crystal  case  theory  remark  result
amorphous SiO2 with 2.1 OSiMe3 and 2.1 OH per nm²  surface C atom (bonded to 3 H, and to C of the adsorbate; 1.0 Å below the adsorbate-free surface's top heavy atom) beside reacted tBuCOOH (turned into C6H13O2 (with CH3 from the slab, on Si)), coverage 0.69 per nm²  HSE06 ΔSCF on r2SCAN+rVV10 geometries  its lab check passed, but had no case like this; one small patch, and a learned potential made the glass; the surface is metastable, as it has a lower form; other products may be lower  C 1s BE (vs. E$_{vac}$ of the adsorbate-free surface, one-point calibration to experiment) 289.29 eV
bare wurtzite ZnO(10-10)  C atom (bonded to 3 H and C) of intact adsorbed EtSH, coverage 0.75 per nm²  r2SCAN ΔSCF on r2SCAN+rVV10 geometries  its lab check passed, but had no case like this; at best metastable, as a reacted form is lower  C 1s BE (vs. E$_{vac}$ of the adsorbate-free surface, one-point calibration to experiment) 290.73 eV
bare Co(0001) slab  C atom (bonded to 3 H and C) of intact adsorbed Pt(MeCp)Me3, surface coverage 1.19 nm⁻²  RPBE ΔSCF on r2SCAN+rVV10 geometries  its lab check passed, but had no case like this; at best metastable, as a reacted form is lower  C 1s core-level binding energy relative to E$_{F}$ (calibrated against one experimental peak) 285.14 eV
adsorbate-free β-Ga$_{2}$O$_{3}$(010)  C atom (in C3H9Si; bonded to 3 H and Si; one of 3 alike) of reacted SiMe3Cl (split into C3H9Si (on O) and Cl (on Ga)), surface coverage 0.73 nm⁻²  PBEsol ΔSCF on r2SCAN+rVV10 geometries  its lab check passed, but had no case like this; the surface is metastable, as it has a lower form; other products may be lower  C 1s BE (vs. E$_{vac}$ of the adsorbate-free surface, one-point calibration to experiment) 289.82 eV
hydroxylated α-Al$_{2}$O$_{3}$(0001) (5.1 terminal OH/nm², 5.1 bridging OH/nm²)  C atom (in C9H24HfN3; bonded to 3 H and C; one of 3 alike) of the adsorbed product of the step O-H* + Hf(NEtMe)4 → O-Hf(NEtMe)3* + HNEtMe, surface coverage 0.73 nm⁻²  r2SCAN ΔSCF on r2SCAN+rVV10 geometries  its lab check passed, but had no case like this; the product may have lower forms  C 1s BE (vs. E$_{vac}$ of the adsorbate-free surface, one-point calibration to experiment) 289.69 eV
Si$_{0.5}$Ge$_{0.5}$(100)-p(2×2) (clean, asymmetric-dimer model)  C atom (in C4H10AlO; bonded to H, O and 2 C) of reacted AlMe2(OiPr) (split into C4H10AlO (on Ge and Si) and CH3 (on Si)), surface coverage 0.82 nm⁻²  r2SCAN ΔSCF on r2SCAN+rVV10 geometries  its lab check passed, but had no case like this; one random arrangement of the alloy; other products may be lower; less sure, as electrons probably drifted into a level that the hole pulls down  C 1s BE (vs. E$_{vac}$ of the adsorbate-free surface, one-point calibration to experiment) 292.18 eV
bare, unpassivated (10-10) GaN  C atom (bonded to 3 H and N; one of 8 alike) of intact adsorbed Sn(NMe2)4, surface coverage 1.01 nm⁻²  HSE06 ΔSCF on r2SCAN+rVV10 geometries  its lab check passed, but had no case like this  C 1s BE (vs. E$_{vac}$ of the adsorbate-free surface, one-point calibration to experiment) 290.85 eV
hydroxylated h-La$_{2}$O$_{3}$(0001) with 10.0 OH nm⁻²  C atom (in C8H20N2OTa; bonded to N and 3 C) of the adsorbed product of the step O-Ta(NtBu)(NEt2)2* + H2O → O-Ta(NtBu)(NEt2)(OH)* + HNEt2 (earlier: Ta(NtBu)(NEt2)3 binds at O-H and loses NEt2 as HNEt2), surface coverage 0.83 nm⁻²  HSE06 ΔSCF on r2SCAN+rVV10 geometries  its lab check passed, but had no case like this; one of several forms of this termination; the surface is metastable, as it has a lower form; the product may have lower forms; a little less sure, as it converged slowly  C 1s BE (vs. E$_{vac}$ of the adsorbate-free surface, one-point calibration to experiment) 289.57 eV
bare Ru(0001)  C atom (bonded to 2 H, C and Si) of intact adsorbed Si(nPr)(OMe)3, coverage 0.63 per nm²  r2SCAN ΔSCF on r2SCAN+rVV10 geometries  its lab check passed, but had no case like this  C 1s core-level binding energy relative to E$_{F}$ (calibrated against one experimental peak) 284.32 eV
β-Si3N4(0001) with 6.0 OH and 6.0 NH per nm²  C atom (in C2H5Zn; bonded to 3 H and C) of the adsorbed product of the step O-H* + ZnEt2 → O-ZnEt* + C2H6, coverage 0.67 per nm²  HSE06 ΔSCF on r2SCAN+rVV10 geometries  its lab check passed, but had no case like this; the surface is metastable, as it has a lower form; the product may have lower forms  C 1s BE (vs. E$_{vac}$ of the adsorbate-free surface, one-point calibration to experiment) 290.03 eV
bare, unpassivated (111) Cu$_{2}$O  C atom (in C2H6Ga; bonded to 3 H and Ga; one of 2 alike) of reacted GaMe3 (split into C2H6Ga (on O) and CH3O (with O from the slab, with no bond to the surface)), surface coverage 0.81 nm⁻²  HSE06 ΔSCF on r2SCAN+rVV10 geometries  its lab check passed, but had no case like this; another termination may be more stable; the surface is metastable, as it has a lower form; includes a rearrangement of the slab; other products may be lower  C 1s BE (vs. E$_{vac}$ of the adsorbate-free surface, one-point calibration to experiment) 288.74 eV
clean (-111) face of ZrO$_{2}$ in the monoclinic phase  C atom (in C12H29N3Ta; bonded to 2 H, N and C; one of 4 alike) of reacted Ta(NtBu)(NEt2)3 (split into C12H29N3Ta (on O and Zr) and C4H10N (on Zr)), surface coverage 0.56 nm⁻²  r2SCAN ΔSCF on r2SCAN+rVV10 geometries  its lab check passed, but had no case like this; other products may be lower  C 1s BE (vs. E$_{vac}$ of the adsorbate-free surface, one-point calibration to experiment) 291.17 eV
bare Cu(111) slab  C atom (in C5H4; bonded to H and 2 C, and to Cu of the surface; one of 4 alike) of the adsorbed product of the step C5H5* → C5H4* + H* (earlier: Cp is adsorbed alone), surface coverage 1.14 nm⁻²  RPBE ΔSCF on r2SCAN+rVV10 geometries  its lab check passed, but had no case like this; the product may have lower forms  C 1s core-level binding energy relative to E$_{F}$ (calibrated against one experimental peak) 283.63 eV
hydroxyl-covered monoclinic HfO$_{2}$(-111) with OH densities of 2.3 nm⁻² (terminal) and 2.3 nm⁻² (bridging)  C atom (in C8H10O2Ru; bonded to 2 H, C and Ru; one of 2 alike) of the adsorbed product of the step Ru(dmbd)(CO)3 → Ru(dmbd)(CO)2* + CO (dmbd = 2,3-dimethylbutadiene), surface coverage 0.76 nm⁻²  HSE06 ΔSCF on r2SCAN+rVV10 geometries  its lab check passed, but had no case like this; the product may have lower forms  C 1s BE (vs. E$_{vac}$ of the adsorbate-free surface, one-point calibration to experiment) 288.63 eV
bare Si(111) reconstructed 2×2 with adatoms and rest atoms  C atom (bonded to 2 H, C and S) of intact adsorbed EtSH, surface coverage 0.65 nm⁻²  r2SCAN ΔSCF on r2SCAN+rVV10 geometries  its lab check passed, but had no case like this; the real surface's full reconstruction is left out; at best metastable, as a reacted form is lower; less sure, as electrons probably drifted into a level that the hole pulls down  C 1s BE (vs. E$_{vac}$ of the adsorbate-free surface, one-point calibration to experiment) 291.07 eV